compound  symmetry  theory  result
CuAsS  R$\bar{3}$m  r2SCAN+rVV10  mean Cu Bader volume 11.9 Å^3; mean As Bader volume 22.6 Å^3; mean S Bader volume 21.4 Å^3
ZnNi$_2$Sc$_2$  Immm  r2SCAN  mean Sc Bader volume 11.5 Å^3; mean Ni Bader volume 18.9 Å^3; mean Zn Bader volume 17.6 Å^3